Computed values

crystal  space group  case  method  remark  equilibrium activation energy of diffusion by Ti vacancies, from its most stable site (Ti-rich) [eV]  equilibrium activation energy of diffusion by Ti vacancies, from its most stable site (Si-rich) [eV]
titanium monosilicide (TiSi)  Pnma, #62  Ir dissolved, element-rich limits at μi = μi(pure element) or where a vacancy formation energy reaches zero, other compounds neglected  RPBE on r²SCAN geometries  the same calculation in r2SCAN missed its lab check  8.16  4.18
pentatitanium trisilicide (Ti5Si3)  P63/mcm, #193  Zr dissolved, element-rich limits at μi = μi(pure element) or where a vacancy formation energy reaches zero, other compounds neglected  r2SCAN  this method missed its lab check; this route is in doubt  5.78  4.48